Calculated properties

Compound & Symmetry & Case & Functional & Result \\
\hline
InGaAl2N4 & Amm2 & -0.5% biaxial strain in the (001) plane & HSE06 hybrid DFT & computed Eg (direct) 2.900 eV \\
ordered Hf0.5Zr1.5GeN & P3m1, #156 & - & r2SCAN meta-GGA & theoretical density 8.274 g/cm³; ⟨dNN⟩ 2.407 Å; length of lattice vector a 3.278 Å; lattice constant c 13.49 Å; ⟨d⟩ from the Ge site to its 12 NNs 3.059 Å \\